First-principles data

| formula | symmetry | case | method | remark | average outward movement of the atoms coordinating the defect site [Å] | greatest distance moved by any host atom [Å] |
|---|---|---|---|---|---|---|
| Ag6Sn5 | C2/c | neutral tin vacancy (site 3 of 3), 44-atom cell | r²SCAN | - | -0.022 | 0.333 |
| Zn2Ga3Al6 | R-3m | neutral Zn vacancy, 44-atom cell | r²SCAN | - | -0.045 | 0.116 |
| Ga4P2AsSb | Pm | neutral gallium vacancy (next to 3 P and 1 Sb), 32-atom cell | r²SCAN | - | -0.183 | 0.719 |
| HfTi2SiO8 | P2/m | neutral O vacancy (next to 2 Hf and 1 Ti), 48-atom cell | r²SCAN | - | 0.076 | 0.162 |
| GaB4P4Sb | Imm2 | neutral boron vacancy (site 2 of 4), 50-atom cell | r²SCAN | - | -0.068 | 0.265 |
| Zr3Ti3Ge2Si | P31m | neutral germanium vacancy, 27-atom cell | r²SCAN | - | 0.015 | 0.039 |
| YRuAl11 | P-1 | neutral aluminum vacancy (next to 12 Al, 1 Ru and 1 Y), 26-atom cell | r²SCAN | - | -0.022 | 0.203 |
| NbPd6Sn | P4/mmm | neutral niobium vacancy, 32-atom cell | r²SCAN | - | 0.020 | 0.072 |
| La3Ti4O12 | Amm2 | neutral La vacancy (site 3 of 3), 38-atom cell | r²SCAN | - | 0.193 | 0.302 |
| aluminum monoxycarbide | P-4m2 | neutral carbon vacancy, 32-atom cell | r²SCAN | - | -0.085 | 0.264 |
| MgCdZnSe3 | Imm2 | neutral cadmium vacancy, 30-atom cell | PBEsol | - | -0.240 | 0.291 |
| Ga2AlN2P | Imm2 | neutral antisite aluminum on the phosphorus sublattice, 30-atom cell | HSE06 | - | 0.055 | 0.438 |
| PrNi2 | Fd-3m | neutral Ni vacancy, 24-atom cell | PBEsol | - | 0.069 | 0.211 |
| Zn4Se3Te | Pmm2 | neutral Se vacancy (site 1 of 2), 32-atom cell | r2SCAN+D3(BJ) | - | -0.204 | 0.271 |
| GaAl3As4 | P3m1 | neutral Al vacancy (site 5 of 6), 64-atom cell | r²SCAN | - | -0.008 | 0.036 |
| Sc3Ni4Ge4 | Immm | neutral Sc vacancy (6-fold site), 33-atom cell | r²SCAN | - | -0.113 | 0.174 |
| Ga6PAs5 | R3 | neutral P-on-Ga antisite (site 1 of 4), 24-atom cell | r²SCAN | - | 0.062 | 0.080 |
| ScIn2GaO6 | Cm | neutral O vacancy (next to 3 In and 2 Sc), 30-atom cell | r²SCAN | - | -0.045 | 0.308 |
| CaPt3P | C2/m | neutral platinum vacancy (9-fold site), 30-atom cell | r²SCAN | - | -0.074 | 0.115 |
| Mg2VRh5B2 | P4/mbm | neutral rhodium vacancy (14-fold site), 40-atom cell | r²SCAN | doubtful: a label or description may not fit the structure that was computed | 0.020 | 0.128 |
| Hf2Ru6C | Fm-3m | neutral Ru-on-Hf antisite, 36-atom cell | r²SCAN | - | -0.081 | 0.081 |
| HfPt6Ga | P4/mmm | neutral antisite gallium on the platinum sublattice (next to 4 Hf and 8 Pt), 32-atom cell | r²SCAN | - | -0.017 | 0.075 |
| Y4CNSe2 | P2/m | neutral selenium vacancy (site 2 of 2), 32-atom cell | r²SCAN | - | -0.018 | 0.041 |
| NbWMo2Se8 | Imm2 | neutral Mo-on-Se antisite (site 4 of 4), 24-atom cell | r2SCAN+rVV10 | - | -0.028 | 0.264 |
| Ba2Ti5O9 | P4/mmm | neutral Ba vacancy, 32-atom cell | r²SCAN | - | 0.049 | 0.164 |
| BaPd2Al5 | Immm | neutral barium vacancy, 32-atom cell | r²SCAN | - | -0.043 | 0.118 |
| In7As5Sb2 | I-4m2 | neutral indium vacancy (site 4 of 4), 28-atom cell | r²SCAN | - | -0.170 | 0.201 |
| HfZr3S4Se4 | P1 | neutral zirconium vacancy (site 3 of 3), 24-atom cell | r2SCAN+D3(BJ) | - | -0.273 | 1.880 |
| ordered Ga0.75Al0.25N | Fmm2 | neutral antisite aluminum on the gallium sublattice (site 1 of 3), 32-atom cell | HSE06 | - | -0.049 | 0.051 |
| Ga7Te10 | R32 | neutral tellurium vacancy (site 1 of 5), 34-atom cell | r²SCAN | - | -0.375 | 0.399 |
| zinc diarsenide | I4122 | neutral zinc vacancy, 24-atom cell | r²SCAN | - | 0.089 | 0.110 |
| La2AuGa7 | P-4m2 | neutral lanthanum vacancy, 30-atom cell | r²SCAN | - | -0.031 | 0.081 |